Computed values

Calculations on an N dangling bond (backed by two Si) with added H near the interface of Si3N4 on the polar faces of Al0.25Ga0.75N (5.4 Å into the amorphous Si3N4 from interface 1, the metal face, (0001), of Al0.25Ga0.75N against Si3N4) with r²SCAN (remark: one site in one model; a lower structure may be missing; not checked against measurements) yield a H binding energy (positive if bound) relative to interstitial H 5.7 Å into amorphous Si$_{3}$N$_{4}$, Fermi level at mid-gap of Al$_{0.25}$Ga$_{0.75}$N of 2.24 eV.